Na4Ni5O10 (space group P-1)
functional: r2SCAN+U
calculated bandgap energy: 0.70 eV